According to r²SCAN, an O atom (bonded to 1 In and 2 Ga; 2.80 Å from the defect) at an O vacancy holding two H (charge +2; as one H on metal and a hydroxyl; the missing O was bonded to 2 Ga and 1 Zn; nearest metals Ga at 1.9 Å, Ga at 1.9 Å, Zn at 2.6 Å, In at 3.6 Å and Ga at 3.8 Å) in amorphous InGaZnO4 of low density (5.24 g/cm³) (remark: such values missed their lab check; a learned potential made the glass) has a nuclear quadrupole coupling constant C_Q of ¹⁷O of 3.48 MHz and a quadrupolar asymmetry of 0.52.